Computed values

Calculations on La₅RuTl₂ (#55) with r²SCAN yield an enthalpy of formation of -0.46 eV atom⁻¹.

With r²SCAN, we obtain for As₄Be₂SiSn (#82) an enthalpy of formation of -0.26 eV atom⁻¹.

With r2SCANh, we obtain for Lu₂MgN₂O₄W (#4) an enthalpy of formation of -2.57 eV atom⁻¹.

With r²SCAN, we obtain for Bi₂CaSe₃Te (#160) an enthalpy of formation of -0.93 eV atom⁻¹.

With r²SCAN, we obtain for InTaV₂ (#225) an enthalpy of formation of -0.12 eV atom⁻¹.

Calculations on GaNTi (#59) (ISPIN = 1) with r²SCAN yield an enthalpy of formation of -1.24 eV atom⁻¹.

With r²SCAN, we obtain for Ba2SrGe2 (Pnma) an enthalpy of formation of -0.60 eV atom⁻¹.

Calculations on DyZr3N2 (I4/mmm) with r²SCAN yield an enthalpy of formation of -1.27 eV atom⁻¹.

With r²SCAN, we obtain for Ba₄Ir₂NaO₁₂Y (#166) an enthalpy of formation of -2.36 eV atom⁻¹.

With r²SCAN, we obtain for CaNb₂S₆ (#189) an enthalpy of formation of -1.17 eV atom⁻¹.

Calculations on O₇PTmW (#19) with r2SCAN+rVV10 yield an enthalpy of formation of -2.83 eV atom⁻¹.

With r²SCAN, we obtain for AlN₅Ni₂Zr₂ (#8) an enthalpy of formation of -1.01 eV atom⁻¹.

Calculations on InO₆SbZr (#14) with r2SCAN+rVV10 yield an enthalpy of formation of -2.42 eV atom⁻¹.

With r²SCAN, we obtain for Al3OF7 (R3) an enthalpy of formation of -3.63 eV atom⁻¹.

With r2SCAN+rVV10, we obtain for CuMnCrO4 (Imma) an enthalpy of formation of -1.92 eV atom⁻¹.

With r²SCAN, we obtain for CuLiMn₃Te₄ (#33) an enthalpy of formation of -0.51 eV atom⁻¹.